Calculated properties

an O vacancy with added F near the Al2SiO5/GaN(0001) interface (Al2SiO5/GaN interface #2 (N-polar, (000-1)), 1.1 Å on the amorphous Al2SiO5 side) was studied in HSE06 (remark: one site in one model; a lower structure may be missing; not checked against measurements), where its E_bind(F) referenced to F interstitial 2.7 Å deep in a-Al2SiO5, EF = EV of GaN, positive for binding equals 1.87 eV and its F binding energy (positive if bound) relative to interstitial F 2.7 Å into amorphous Al2SiO5, Fermi level at mid-gap of GaN equals 1.87 eV.